Simulation summary

Calculations on Ag$_2$PtI$_6$ (space group P$\bar{3}$1m) with HSE06 yield a calculated band gap of 1.3 eV. With r²SCAN+U, we obtain for NaVW$_2$O$_8$ (space group P1) a calculated band gap of 0.7 eV. With HSE06, we obtain for BaHfWO6 (space group P312) a calculated band gap of 4.8 eV. With r²SCAN+U, we obtain for Mn$_3$Fe$_2$O$_8$ (space group C2/m) a calculated band gap of 0.8 eV. With HSE06, we obtain for K$_2$Cu$_2$ZnO$_4$ (space group I4/mmm) a calculated band gap of 1.9 eV. Calculations on FeB-type TiSi with r2SCAN yield a calculated band gap of 0.0 eV. Experimentally, it has a band gap of 0 eV (metallic, no gap). With HSE06, we obtain for CsCaAcTe3 (space group Cmcm) a calculated band gap of 2.6 eV. Calculations on BaRh4Ge4 (space group I4/m) with r2SCAN yield a calculated band gap of 0.0 eV. With HSE06+D3, we obtain for NbO$_2$I (space group Pnma) a calculated band gap of 1.7 eV. With r2SCAN, we obtain for Co7Pt (space group Fmm2) a calculated band gap of 0.0 eV. With PBE, we obtain for BaAs (space group P4$_1$2$_1$2) a calculated band gap of 0.9 eV. Calculations on Ba$_2$N$_2$(CN$_2$) (space group P2/c) with r²SCANh yield a calculated band gap of 1.4 eV. With r2SCAN, we obtain for LuInF$_6$ (space group Imma) a calculated band gap of 5.5 eV. With r2SCAN, we obtain for MnGaAl (space group I4/mmm) a calculated band gap of 0.0 eV. Calculations on NaN5 (space group Pmn21) with HSE06 yield a calculated band gap of 7.3 eV. With HSE06, we obtain for Na$_3$AlAs$_2$ (space group Ibam) a calculated band gap of 1.6 eV. Calculations on CaAu$_4$Zn$_2$ (space group I4/mmm) with r2SCAN yield a calculated band gap of 0.0 eV. Calculations on Cs$_2$ThU$_3$O$_{12}$ (space group Fmmm) with r2SCAN yield a calculated band gap of 1.9 eV. With HSE06, we obtain for CsLi$_2$LaAs$_2$ (space group P$\bar{3}$m1) a calculated band gap of 1.4 eV. With r2SCAN, we obtain for LuPtSi (space group P$\bar{6}$2m) a calculated band gap of 0.0 eV. With r2SCAN, we obtain for KIn(CN$_2$)$_2$ (space group C2/c) a calculated band gap of 3.0 eV. Calculations on ReBr$_2$Cl$_2$ (space group Fdd2) with r²SCAN+rVV10 yield a calculated band gap of 1.2 eV. Calculations on RbOH·H$_2$O (space group Cmc2$_1$) with HSE06 yield a calculated band gap of 6.3 eV. With HSE06, we obtain for clinopyroxene CaMgSi$_2$O$_6$ a calculated band gap of 7.0 eV.